First-principles data

Compound, Case, Functional, Shortest nonbonded distance from adsorbate I to surface Ru [Å], Largest change in Si-H bond length on adsorption [Å], Largest change in I-Si bond length on adsorption [Å]
SiH2I2 on the Ru(0001) surface covered by one monolayer of H occupying fcc threefold hollows, "coverage 0.99 per nm², intact", r2SCAN+rVV10, 4.11, 0.004, 0.004